First-principles data

Crystal, Symmetry, Case, Method, Remark, Highest zone-center phonon [cm-1]
orthorhombic AuSi, Pnma, in the AuAl lattice, HSE06, without LO-TO splitting, 300
ZnSc2SnN4, I-4, -, r2SCAN, without LO-TO splitting, 638
BaSrCdAs2, Cmc21, "-3% biaxial strain in the (001) plane, other dimensions held", HSE06, without LO-TO splitting, 198
PbLaNaSeTe2, Cmcm, -, r2SCAN, without LO-TO splitting, 240
trigonal Cd3HgSe2Te2, P3m1, -, r2SCAN, without LO-TO splitting, 184
In2GaAlAs4, P-4m2, on the lattice of In2GaAlSb4, PET-OMat-S+D3(BJ) (machine-learned potential), without LO-TO splitting, 283
orthorhombic SrLaSi2, Cmcm, -, HSE06, without LO-TO splitting, 358
LiZnPO4, I-4, -, MACE-MPA-0 (machine-learned potential), without LO-TO splitting, 950
CsSeO4, P-1, -, HSE06, without LO-TO splitting, 984
orthorhombic BaCaBeSb2, Cmc2_1, (100)-plane biaxial strain: -1.6%, r2SCAN, without LO-TO splitting, 371
rhombohedral GaAlPAs, R3m, -, PBEsol, without LO-TO splitting, 422
NiAs-type PtSn, P63/mmc, -1.5% biaxial strain in the (0001) plane, PBEsol, without LO-TO splitting, 187
tetragonal CuSc2AsS2, I-4m2, -, r2SCAN, without LO-TO splitting, 354
B19 TiPd, -, (100)-plane biaxial strain: +2.4%, PET-MAD-S 1.6 (machine-learned potential), without LO-TO splitting, 242
MoV2TaC4, R3m, -, PBEsol, without LO-TO splitting, 710
trigonal MgHgZn2Te4, P3m1, (0001)-plane biaxial strain: -3%, PBEsol, without LO-TO splitting, 287
trigonal Rh3Hg2Sb, P-3m1, -, SevenNet-l3i5 (machine-learned potential), without LO-TO splitting, 161
tetragonal MoFe2ScN, P4/mmm, in the MoFe2GaN lattice, SevenNet-l3i5 (machine-learned potential), without LO-TO splitting, 656
NbAl, Cmcm, -, HSE06, without LO-TO splitting, 478
CaAg2Se2, P-3m1, -, vdW-DF-C09, without LO-TO splitting, 200
orthorhombic Zr4Mo4Al3Ga, Amm2, (001)-plane biaxial strain: +2.4%, PBEsol, without LO-TO splitting, 347
ZrAgAu4, F-43m, on the lattice of ZrAgCu4, PBEsol, without LO-TO splitting, 448
rhombohedral Ga2Al3N3P2, R3m, -, HSE06, without LO-TO splitting, 750
Ir3Pb2Al, P4/mmm, on the lattice of Ir3Ga2Al, HSE06, without LO-TO splitting, 391